First-principles data

formula & symmetry & case & method & remark & direct multiphonon capture cross-section at 150 K (hole capture at charge 0) [cm²] \\
\hline
diamond cubic Si & Fd-3m & interstitial Pt, net spin 1 μB at charge +1 and 0 μB at charge 0 & HSE06 + one-dimensional multiphonon theory & from an extrapolated curve; near or past the s-wave limit, so it only shows fast capture; such values missed their lab check badly, and real capture can be far faster & 3.1e-14 \\